{"compound": "InMe3 adsorbed on bare Re(0001)", "system": "coverage 0.95 per nm², reacted: split into InCH3 (on Re) and 2 × CH3 (on Re), 2 In-C bonds opened", "method": "r2SCAN+rVV10", "net Bader charge on the adsorbate's original atoms [e]": -0.59, "adsorption-induced work function change [eV]": -1.11}